At the ωB97M-V/C-PCM//B3LYP-D4 level, HO₂⁻-induced Si–O scission in Si(OH)F₂-OSiH₃ (a cluster mimicking SiO₂) in aqueous medium via a pathway that preserves the reagent's O–O bond (3 additional explicit water molecules, 1 M etchant, associative mechanism) (remark: this method missed its lab check) shows a Gibbs free energy of the reactant complex relative to the separated reactants at 25 °C of -42.0 kJ mol⁻¹, a Gibbs free energy of the first transition state (Si-O bond formation) relative to the separated reactants at 25 °C of 8.4 kJ mol⁻¹, a free energy of intermediate 1 (adduct) at 25 °C with respect to the separated reactants of -39.1 kJ mol⁻¹, a ΔG_TS2 relative to the free reactants (Si-O bond forming, T = 25 °C) of -13.4 kJ mol⁻¹, a Gibbs free energy of the second intermediate (adduct) relative to the separated reactants at 25 °C of -13.2 kJ mol⁻¹ and a TS3 Gibbs energy vs. free reactants (2 H transfers, 25 °C) of 26.0 kJ mol⁻¹.
According to ωB97M-V//PBE0-D3(BJ), the gas-phase reaction AlI → Al + I (remark: not checked against measurements) has a ΔH_298K of reaction of 355.4 kJ mol⁻¹.
According to r²SCAN, an In atom (bonded to 6 O at 2.13 to 2.24 Å) in amorphous In-Ga-Zn-O (In:Ga:Zn = 2:2:1) (quenched structure 5, no defects) (remark: such values missed their lab check, which had only other elements; a learned potential made the glass) has a ¹¹⁵In NMR quadrupolar coupling parameter C_Q of 136 MHz and a η_Q of 0.54.
At the r2SCAN-D4//ωB97X-D3(BJ) level, the separation of gas-phase Mo(N₂) into neutral Mo and N₂ fragments (remark: not checked against measurements) shows a bond dissociation energy D_0 of 0.02 eV.
According to r²SCAN, an O atom (bonded to 1 In and 3 Zn; 2.70 Å from the defect) at an O vacancy holding one H (charge +1; as H on metal; the missing O was bonded to 3 In and 1 Zn; nearest metals In at 1.9 Å, Zn at 2.0 Å, In at 2.5 Å, In at 3.1 Å and Zn at 3.5 Å) in amorphous In-Ga-Zn-O (In:Ga:Zn = 4:2:3) (remark: not checked against measurements; a learned potential made the glass; without the cell's charged background, about 0.2 eV higher per unit of positive charge; with the core hole its sign may differ) has an initial-state O 1s core-level binding energy shift relative to the O average in the defect-free film of 0.38 eV and an O 1s binding energy shift in the initial-state approximation, relative to the same atom without the defect of 0.06 eV.
At the r2SCAN molecular dynamics level, a recoiling O atom in Si2N2O (sinoite structure, axes c < b < a, bonded to 2 Si, 200-atom cell at 0 K, kicked along [0.34 -0.12 -1], 70° from pointing at a bonded neighbour, on a line that passes 0.9 Å from the N atom 3.4 Å ahead, one trajectory after a recoil of 10.9 eV) shows an instantaneous KE of the primary recoil (t = 29.07 fs) of 0.74 eV, an instantaneous KE of the primary recoil (t = 41.29 fs) of 0.46 eV, an instantaneous KE of the primary recoil (t = 62.34 fs) of 0.11 eV, an instantaneous KE of the primary recoil (t = 93.92 fs) of 0.17 eV, an instantaneous KE of the primary recoil (t = 139.53 fs) of 0.11 eV and an instantaneous KE of the primary recoil (t = 209.71 fs) of 0.11 eV.
At the DD-r2SCAN level, interstitial iridium in β-silicon nitride (μ_tot(q = +1) = 2 μB, μ_tot(q = 0) = 1 μB) shows a (+1/0) charge transition level above the VBM of 3.82 eV and a donor ionization energy (+1/0) of 3.13 eV.
According to GGA-PBEsol, polar orthorhombic (Pca21) Hf₀.₅Zr₀.₅O₂ with La on 6.25% of the cation sites and compensating vacancies on 1.56% of the O sites (ε_biax = -2%, (001) film, one Hf₁₅Zr₁₅La₂O₆₃ SQS, monodomain, axes: 1 long, 3 along P (P = 0 in fluorite)) (remark: not checked against measurements) has an elastic stiffness C11 of 399 GPa, an elastic stiffness C22 of 351 GPa, an elastic stiffness C33 of 383 GPa, an elastic stiffness C23 of 139 GPa, an elastic stiffness C13 of 136 GPa and an elastic stiffness C12 of 174 GPa.
According to r2SCAN+rVV10, anatase TiO₂ co-doped with 1 Ca substituting for Ti and 2 interstitial H per 16 formula units (minimum-energy configuration among those examined, symmetry C2, at zero applied stress, ideal anatase axes ordered a ≤ b) (remark: not checked against measurements; includes local shifts around the defects) has an average Ti polar off-centering along a of 0.011 Å, an average b-axis polar displacement of titanium atoms of 0.011 Å, a mean polar displacement Δ_Ti along c of 0.000 Å and an ionic polarization P_ion (nominal charges) of 1.0 μC cm⁻².
According to HSE06 on r2SCAN geometries, an O atom (of a hydroxyl; neighbours In at 2.24 Å (which has 5 O), In at 2.28 Å (6 O), In at 2.40 Å (5 O); H at 0.973 Å; 0.97 Å from the defect) at interstitial H (charge -1; as a hydroxyl; nearest metals Zn at 2.4 Å, Zn at 2.6 Å, In at 2.8 Å, In at 2.8 Å and In at 2.9 Å) in glassy InGaZnO₄ (remark: such values missed their lab check; a learned potential made the glass; it may ionize in a larger cell; metals trap two of the electrons, and in HSE06 such forms are almost never as stable as charge +1) has an oxygen-17 quadrupolar coupling C_Q of -6.25 MHz and a η_Q of 0.43.
At the RPBE//rev-vdW-DF2 level, SiCl₂* → SiCl* + Cl* on Mo(321) (remark: no saddle, as the path falls straight to the products; a reactant or product has no intact minimum; further bonds break past the saddle) shows an energy of the highest point on the proposed path relative to the gas-phase reactant of -2.99 eV.
According to r2SCAN+rVV10//rev-vdW-DF2, Ru(101̄5) with adsorbed CH₃C(C)CHC(CH)CH₃ (remark: the same calculation in rev-vdW-DF2 missed its lab check) has a formation energy relative to CH₄(g) and H₂(g) of 4.77 eV.
According to LDA, antipolar orthorhombic (Pbca) Hf0.5Zr0.5O2 with Ca on 3.12% of the cation sites and compensating vacancies on 1.56% of the O sites (clamped to the polar phase's (001) plane at +3% biaxial strain, in its own lowest orientation, one quasi-random Zr16Hf15CaO63 cell) (remark: not checked against measurements) has a shortest cell edge in the pseudocubic setting of 4.853 Å, a length of the middle pseudocubic axis of 5.151 Å and a largest of the three pseudocubic cell lengths of 5.355 Å.
According to ωB97X-D3(BJ), gaseous TeO2Cl⁻ (singlet, anion of: chlorodioxotellurium) has a Hirshfeld charge of the tellurium atom of 0.44 e, a Hirshfeld charge on each O atom of -0.53 e and a Hirshfeld charge of the chlorine atom of -0.38 e.
At the r2SCAN on HSE06 geometries level, interstitial C next to interstitial O in diamond cubic Si [Fd-3m] (charge +1, spin 1/2, about Cs symmetry, nucleus: Si with 4 Si at 2.32 to 2.36 Å, 3.38 Å from the atom with the most spin, mean of 2 alike) (remark: sensitive to the k-mesh) shows a Voronoi spin population of the atom of 0.040 electrons.
At the r²SCAN level, a free-standing 0.67 nm thick (110) film of Rh (rhodium metal) [Fm3̄m, cubic] (slab of 5 atomic layers, ordered F adlayer (9.8 atoms/nm²) on the top surface, 300 K, transport along [001]) (remark: not checked against measurements; magnetic here, unlike the bulk, perhaps spuriously; functionals differ widely on its moments) shows a ballistic conductance normalised to width of 8.88 G₀/nm, a ballistic electrical conductance divided by cross-section area of 1.02 ×10¹⁵ S/m², a Sharvin conductance per unit area relative to the bulk value of 0.430, a relative conductivity σ/σ_bulk (constant-τ approximation, same τ for both) of 0.184, a percentage of ballistic conductance carried by majority-spin electrons of 60 % and a ballistic conductance normalized to the clean-film value in the same crystallographic direction of 0.658.
At the transition-state theory on ωB97M-V//r2SCAN+rVV10 level, the ligand transfer F* + Hhfac → hfac* + HF, which hands hfac to a top Hf atom (originally bonded to 6 F) on (1̄11) surface of HfF₄ (1.78 nm² supercell) (remark: r2SCAN+rVV10 missed its lab check on barriers) shows a log10 of the first-order rate constant in s⁻¹ for reaction of the adsorbed reactant at 150 °C of 4.0, a log10 of the first-order rate constant in s⁻¹ for reaction of the adsorbed reactant at 250 °C of 5.6 and a log10 of the first-order rate constant in s⁻¹ for reaction of the adsorbed reactant at 350 °C of 6.7.
At the ωB97X-D3(BJ) level, gaseous RhF3⁺ (doublet, cation of: rhodium trifluoride) (remark: a ground state's spin is unsure) shows a Rh–F distance (center to ligand) of 1.755 Å and a fluorine–rhodium–fluorine angle of 120 °.
At the LDA level, calcium- and hafnium-codoped wurtzite Al₀.₆₇Sc₀.₃₃N, with 8.33% and 8.33% of cation sites occupied, respectively (no applied stress, one SQS realization with cell contents Al₂₄Sc₁₆Hf₄Ca₄N₄₈) shows a static dielectric constant in the c-plane, strain-clamped of 10.70 and a static dielectric constant along c at fixed strain of 21.51.
According to r2SCAN+rVV10 on rescaled rev-vdW-DF2 geometries, Ga in place of one Co atom 0.1 Å below the Co/Si-terminated CoSi(100) surface (remark: the same calculation in rev-vdW-DF2 missed its lab check on pure metals; the slab may have a lower magnetic state; the clean slab may be magnetic) has an incorporation energy of Ga in place of Co (Ga supplied by gaseous GaH₃ minus 3/2 H₂, removed atom added to the ferromagnetic Co crystal) of -1.29 eV.
According to ωB97M-V/SMD//B3LYP-D4, Ga(OH)₂(H₂O)–NHGa(OH)₂(H₂O) + H2O (aqueous Ga–N cleavage assisted by NH₃, GaN cluster model) (hydrolysis reaction, 3 additional explicit waters, etchant concentration 1 mol/L) (remark: this method missed its lab check; includes the metal's uptake of water; the metal may hold too few waters; forms with a further bridge, which can be much lower, were left out) has an electronic energy change on forming the reactant complex from the isolated reactants of -112.4 kJ mol⁻¹, a classical barrier height for Ga–N bond rupture relative to separated reactants of -40.0 kJ mol⁻¹ and an E_elec(PC) rel. to isolated reactants of -112.8 kJ mol⁻¹.
At the r²SCAN level, interstitial H (charge 0; as H on metal; nearest metals Zn at 1.7 Å, Zn at 1.9 Å, In at 2.1 Å, In at 2.7 Å and Zn at 3.1 Å) in amorphous In-Zn mixed oxide with a molar In-to-Zn ratio of 1:3 (remark: not checked against measurements; a learned potential made the glass; the structure isn't a minimum in HSE06; this form is never the stable one in HSE06) shows a standard deviation σ of the entire In, Ga and H hyperfine pattern in ESR of 18.4 mT, a residual In, Ga and H hyperfine-induced ESR width without the dominant nucleus (SD of the full spectrum about its centre) of 13.9 mT and a fractional spin participation ratio in a supercell of approximately 150 atoms of 0.067.
According to harmonic transition-state theory on RPBE//rev-vdW-DF2, the transformation of surface-bound Mo(NH)Br₃ into surface-bound Mo(HBr)NBr₂ on the Mo/N-terminated (001) facet of β-phase Mo₂N (remark: a bond is so stretched that an adsorbate may be little more than its pieces; the program warned about an electronic state) has a log10(k_rev/s⁻¹) at 300 °C of 11.6.
According to PBE0-D3(BJ) on r2SCAN+rVV10 geometries, one HF molecule in amorphous SiO2 (at one cell's bottleneck, in a ring of 10 Si and 10 O atoms, centred 2.34 Å from the nearest atom of the undisturbed glass, closest contact H to O 1.68 Å) (remark: not checked against measurements; a learned potential made the glass) has an E_TS − E_gas for permeation (TS: highest point of the easiest path through the glass, gas: free-gas reference state) of 0.12 eV and a diffusion barrier (highest point on the lowest-barrier path through the glass, relative to the lowest-energy site) of 0.51 eV.